Calculated properties

Q: What does DFT-PBEsol give for CoCu [P6₃/mmc] ((0001)-plane biaxial strain: +0.5%)?
A: The electronic DOS in a window of about ±0.2 eV centered on the Fermi energy is 0.968 states/eV per atom, the ⟨v_F⟩ is 3.229 10⁵ m/s, the spin polarization P close to the Fermi level is -64.00 %, the largest atomic spin magnetic moment is 1.562 μ_B, the strain energy per atom is 0.549 meV per atom and the average in-plane stress (σ_xx + σ_yy)/2 (tensile > 0) is 2.268 GPa.

Task: estimate the optB88-vdW result for YScAlN₃ [P3m1].
Answer: direction-averaged hole mass m_h (harmonic mean) 0.436 m0

Task: estimate the DFT-PBEsol result for In2GaAlSbAs3 [Pmm2] (+2% uniaxial strain along [010]) (remark: doubtful: the gap is so narrow that the bands may be crossed or inverted).
Answer: computed band gap 0.11 eV

Q: What does DFT-PBEsol give for HfNi₂ [Fd-3m] (cell parameters taken from HfW₂)?
A: The magnetic moment is 0.00 μB/atom.